formula, system, functional, remark, ²H quadrupole coupling constant C_Q [MHz], quadrupolar asymmetry parameter η_Q
amorphous In-Ga-Zn-O (In:Ga:Zn = 1:2:1), "H atom (neighbours Zn at 1.71 Å (which has 3 O), In at 1.97 Å (5 O); nearest O at 2.79 and 2.79 Å) at an O vacancy holding one H (charge +1; as H on metal; the missing O was bonded to 2 In, 1 Ga and 1 Zn; nearest metals Zn at 2.0 Å, In at 2.2 Å, In at 2.3 Å, Ga at 2.5 Å and In at 3.3 Å)", DFT (r2SCAN), "such values missed their lab check, which had only other elements; a learned potential made the glass", 0.041, 0.80